DFT results

[LDA] NbMo (Cmmm), at 8 GPa: calculated band-gap energy = 0.00 eV
[GW (G₀W₀@PBE)] ZnMg2O3 (P-3m1), +1% biaxial strain in the (11-20) plane: calculated direct band gap = 4.957 eV
[PBE0] GeTiO4 (F-43m), on the lattice of GeSiO4: calculated direct band gap = 7.755 eV
[PBE+D3(BJ)] PNbC2 (P6_3mc): mass per unit volume = 5.370 g cm⁻³, nearest-neighbor distance averaged over all atoms = 1.854 Å, lattice parameter a = 3.011 Å, unit-cell edge length c = 11.65 Å, average nearest-neighbor distance at the 3-coordinate P site = 1.813 Å
[PET-OMat-S (machine-learned potential)] PtOS (P4/nmm): V/N = 12.9 Å³/atom
[PBE] YScN2 (P4/mmm): lowest optical-branch frequency at the BZ center (negative for an imaginary mode) = -172.3 1/cm
[r²SCAN] TiVSi4 (F222) (remark: doubtful: it includes the strain energy of another functional's geometry): ΔH_f = -0.47 eV per atom
[LDA] SnMgO2 (P21/m) (remark: doubtful: it includes the strain energy of another functional's geometry): ΔH_f = -1.88 eV per atom